Simulation summary

aqueous [NbO(C2H3O2)(OH)2(H2O)2], distorted octahedral, singlet, ligand bound by 1 carboxyl O; ligand, in any protonation state: acetate | ωB97M-V/SMD//B3LYP-D4 with no outer waters | intrinsic atomic orbital charge on Nb 1.81 e | intrinsic atomic orbital charge on the acetate ligand -0.53 e | mean intrinsic atomic orbital charge per water ligand 0.11 e | intrinsic atomic orbital charge on the oxo ligand -0.68 e | mean intrinsic atomic orbital charge per hydroxide ligand -0.41 e | intrinsic atomic orbital charge on the most positive H 0.433 e